| compound | space group | system | theory | remark | result |
|---|---|---|---|---|---|
| Be1 Se2 Zn1 | I$\bar{4}$2d | lithium atom occupying a beryllium lattice site, growth conditions giving the lowest defect formation energy | r²SCAN with HSE06 band edges | further charges may be stable | formation energy with Fermi level at valence band top (charge 0) 1.31 eV; formation energy with Fermi level at valence band top (charge -1) 1.54 eV |
| antifluorite Na$_{2}$S | - | sulfur interstitial | r²SCAN with HSE06 band edges | further charges may be stable | zero phonon line (hole capture at charge -2) 2.70 eV; relaxation energy (hole capture at charge -2) 0.63 eV; mean phonon energy (hole capture at charge -2) 26 meV; lower bound on the Huang Rhys factor (hole capture at charge -2) 24.2; classical barrier to nonradiative capture (hole capture at charge -2) 1.70 eV; emission peak if radiative (hole capture at charge -2) 2.07 eV |
| Al4 O7 Sn1 (100) surface | Pmn2$_{1}$ | top layer half a plane of SnO, then AlO | r²SCAN | - | surface energy 1.06 J/m2 |
| As1 Se2 | C2 | antimony atom occupying a selenium lattice site, direct coordinates 0.03 0.28 0.93, Wyckoff symbol 4c | r²SCAN+rVV10 with HSE06 band edges | - | unpaired electrons (charge +1) 0.00; unpaired electrons (charge 0) 1; unpaired electrons (charge -1) 0.00 |
| wurtzite AlN | P6$_{3}$mc | calcium–hafnium complex ($\mathrm{Ca_{Al}}$–$\mathrm{Hf_{Al}}$) | HSE06 | shallow levels aren't counted | highest stable charge 2 e; lowest stable charge -1 e |
| Li2In | Cmcm | (010) surface, ending in half a plane of Li over LiIn | r²SCAN | - | work function 3.08 eV |
| Mo1 O12 Y6 (21$\bar{3}$4) surface | R$\bar{3}$ | top layer Mo1 O12 Y6, then Mo1 O12 Y6, from the bulk band edges | HSE06 | - | electron affinity 2.72 eV |
| O2 Sc1 | C2/m | - | r²SCAN with HSE06 band edges | only lower bounds | p type limit above valence band 0.28 eV; n type limit below conduction band 2.46 eV |